| compound | space group | theory | magnetic moment per atom [μB/atom] |
|---|---|---|---|
| ordered Sr0.5Ca2.5Mg | Immm | r2SCAN meta-GGA | 0.05 |